DFT results

monolayer-H-covered Co(0001) (fcc hollow sites) versus amorphous SiO2 with 4.1 OH per nm², initial uptake of Mo(CO)6 with no inhibitor, at 10 Pa precursor by transition-state theory on r2SCAN+rVV10 (no better than guessing on published processes) (remark: this method missed its lab check on sticking probabilities; first steps on ideal surfaces, not a film's selectivity; one patch of a glass that a learned potential made; the limits are for a further step that takes 1 s or no time; the slab has a lower form; this approach missed its lab check on selectivity) → lower limit of log10 of the uptake rate on H-covered Co over that on SiO2 (150 °C) -6.0, lower limit of log10 of the uptake rate on H-covered Co over that on SiO2 (250 °C) -7.4, lower limit of log10 of the uptake rate on H-covered Co over that on SiO2 (350 °C) -8.3, upper limit of log10 of the uptake rate on H-covered Co over that on SiO2 (150 °C) -4.1, upper limit of log10 of the uptake rate on H-covered Co over that on SiO2 (250 °C) -3.4, upper limit of log10 of the uptake rate on H-covered Co over that on SiO2 (350 °C) -2.8